r2SCAN predicts that LaSiAs3 [Pna21] has an incompressibility of 57 GPa.
HSE06 predicts that InAg2BSe4 [I-4] has a calculated direct gap E_g^dir of 1.67 eV.
PBEsol+DMFT at 600 K with a fixed double counting, paramagnetic predicts that tetragonal Fe3B [I-4] has an E_g (DMFT, paramagnetic) of 0.0 eV, a m*/m_DFT from DMFT of 2.49, a DMFT Sommerfeld coefficient per mole of formula units of 47.1 mJ/(mol K²), a maximum DMFT instantaneous local moment √⟨m_z²⟩ of 2.13 μB and a maximum single-axis long-lived local moment of the paramagnetic phase from DMFT of 1.19 μB.
r2SCAN gives the (211) face of Cu3Ta [Fm-3m] a surface energy γ of 2.26 J/m2.